With r²SCAN, we obtain for YCoC [P4<sub>2</sub>/mmc] a calculated E<sub>gap</sub> of 0.00 eV. Experiment gives it a band gap of 0 eV (a metal, no gap).